DFT results

PET-OMat-S (machine-learned potential) predicts that Ge5 Si1 Sn2 (P3m1, #156) has a formation energy of 0.06 eV/atom. DFT (PBEsol) gives Ge1 Mo1 Si3 W1 (Amm2, #38) a formation energy of -0.41 eV/atom. PBE+U predicts that Cr1 Ga1 Ni2 O5 (P6₃/mmc, #194) has a formation energy of -1.53 eV/atom. DFT (PBE) gives ZrSi3O8 (P2/m) a formation energy of -2.67 eV/atom.